With DFT (r2SCAN), we obtain for Al4Co (space group I4/mmm, tetragonal) an average DOS within approximately ±0.4 eV of the Fermi level of 0.387 states/eV per atom.

With DFT (r2SCAN), we obtain for a neutral Pt vacancy (next to 8 Pt, 2 V and 2 Zr) in ZrVPt6 (space group P4/mmm) (32-atom cell) an average DOS within approximately ±0.4 eV of the Fermi level of 0.575 states/eV per atom, a spin polarisation near the Fermi level of 46.24 %, a total spin magnetic moment of the cell of 6.397 μ_B and a maximum site-projected spin moment of 1.853 μ_B.

With rVV10, we obtain for Fe substituting for V (site 1 of 2) in TaWV2S8 (space group Pmm2) (1 in 4) an average DOS within approximately ±0.4 eV of the Fermi level of 0.384 states/eV per atom, a spin polarisation near the Fermi level of 0.44 %, a total spin magnetic moment of the cell of 0.940 μ_B and a maximum site-projected spin moment of 0.557 μ_B.

With r2SCAN+rVV10, we obtain for Sn substituting for Au in NbAu2 (space group P6/mmm) (1 in 18) an average DOS within approximately ±0.4 eV of the Fermi level of 0.549 states/eV per atom.

With DFT-PBEsol, we obtain for a neutral yttrium-on-gallium antisite defect (Y_Ga) in Ga2Cu2Y (space group I4/mmm, tetragonal) (25-atom supercell) an average DOS within approximately ±0.4 eV of the Fermi level of 0.501 states/eV per atom.

Calculations on a neutral vacancy on the tungsten sublattice (V_W) in Mo3W (space group Pm-3n, cubic) (32-atom supercell) with r2SCAN+SOC yield an average DOS within approximately ±0.4 eV of the Fermi level of 0.613 states/eV per atom.

With DFT-PBEsol, we obtain for Nb5Ti (space group C2/m, monoclinic) an average DOS within approximately ±0.4 eV of the Fermi level of 1.445 states/eV per atom.

With hybrid DFT (HSE06), we obtain for a neutral molybdenum-on-niobium antisite defect (Mo_Nb) in Mo5V5Nb2 (space group C2/m, monoclinic) (36-atom supercell) an average DOS within approximately ±0.4 eV of the Fermi level of 0.696 states/eV per atom.

With hybrid DFT (HSE06), we obtain for a neutral Zn vacancy in MgTi2Pd4Zn (space group R-3m) (32-atom cell) an average DOS within approximately ±0.4 eV of the Fermi level of 0.629 states/eV per atom.

Calculations on phosphorus on the sulfur site (P_S) in 2H-tantalum(IV) sulfide (substituted fraction x = 1/16) with r2SCAN+D3(BJ) (remark: doubtful: the cells may differ in a second way, such as a distortion that only some of them made, so their differences needn't come from the stated change) yield an average DOS within approximately ±0.4 eV of the Fermi level of 0.584 states/eV per atom.

Calculations on tin on the vanadium site (Sn_V) in W2VB2 (space group P4/mbm, tetragonal) (substituted fraction x = 1/6) with HISS yield an average DOS within approximately ±0.4 eV of the Fermi level of 0.285 states/eV per atom.

With r2SCAN+SOC, we obtain for Y2CaTe3 (space group P-3m1, trigonal) an average DOS within approximately ±0.4 eV of the Fermi level of 0.378 states/eV per atom.

With optB86b-vdW, we obtain for GaY4Mg3 (space group P4/mmm, tetragonal) an average DOS within approximately ±0.4 eV of the Fermi level of 0.932 states/eV per atom.

With DFT (r2SCAN), we obtain for a neutral interstitial boron atom (B_i) in CuAg9 (space group Pmmm, orthorhombic) (40-atom supercell) an average DOS within approximately ±0.4 eV of the Fermi level of 0.261 states/eV per atom.

With vdW-DF-cx, we obtain for Hf3VAl2C2 (space group P3m1) an average DOS within approximately ±0.4 eV of the Fermi level of 0.446 states/eV per atom.

With hybrid DFT (HSE06), we obtain for bismuth on the antimony site (Bi_Sb) in TiHfSb (space group P4/nmm, tetragonal) (substituted fraction x = 1/8) an average DOS within approximately ±0.4 eV of the Fermi level of 0.461 states/eV per atom.